Ti-for-Si substitution at the (101) twin interface in TiSi2 with the C54 structure, one antisite atom per 0.80 nm², with a the shortest axis and c the longest | DFT (PBEsol) (remark: not checked against measurements) | Rice-Wang embrittlement energy per antisite atom, negative if embrittling, antisite atom left where cleavage leaves it -0.84 eV
Ru substituting for Al at the Σ7 (321)[-111] symmetric tilt grain boundary in CsCl-type RuAl, one antisite atom per 1.00 nm² | RPBE (remark: not checked against measurements) | Rice-Wang embrittlement energy per antisite atom, negative if embrittling, antisite atom left where cleavage leaves it 0.37 eV